Calculated properties

TaTiSi2 (Cmmm), -2% biaxial strain in the (001) plane by GGA-PBEsol => longest Ti–neighbour distance in the first coordination sphere 2.884 Å, lattice strain perpendicular to the (001) planes 2.076 %
titanium tantalum tungsten nitride TiTaWN3 (Pm, monoclinic), at a pressure of 4.5 GPa by r²SCAN => longest Ti–neighbour distance in the first coordination sphere 2.200 Å, volume change -1.254 %
HfTi7Si8 (Pm), -1.5% biaxial strain in the (001) plane by GGA-PBEsol => longest Ti–neighbour distance in the first coordination sphere 2.794 Å, lattice strain perpendicular to the (001) planes 1.373 %
hafnium titanium molybdenum carbide Hf2TiMoC4 (C2/m, monoclinic), [010] axis strained uniaxially by -1.5% by r²SCAN => longest Ti–neighbour distance in the first coordination sphere 2.214 Å, average strain perpendicular to the loading direction 0.320 %